Simulation summary

trigonal SnSSe [P-3m1] | rev-vdW-DF2 | density 5.163 g cm⁻³ | mean nearest-neighbour (NN) spacing 2.654 angstrom | a-axis length 3.774 angstrom | average Sn-site bond length (6 nearest neighbors) 2.670 angstrom; vs observed: a = 3.723 Å (CdI2 type (C6))
tetragonal Ba2SnSi2O8 [P4bm] | DFT-LDA | density 5.066 g cm⁻³ | mean nearest-neighbour (NN) spacing 1.821 angstrom | a-axis length 8.509 angstrom | cell length c 5.229 angstrom | mean distance between the Sn site and its first-shell neighbors 1.918 angstrom